Computed values

r2SCAN+rVV10 run on cubic SrTiO3(100) deposited on tetragonal ZrO2(001) finished: separation work = 1.68 J m-2, minimum interfacial distance = 1.92 angstrom, interface dipole Δ = -0.75 eV
r2SCAN+rVV10 run on hexagonal MnSb(10-10) deposited on rhombohedral BaTiO3(11-20) (remark: this method failed a lab check: work of separation) finished: separation work = 0.56 J m-2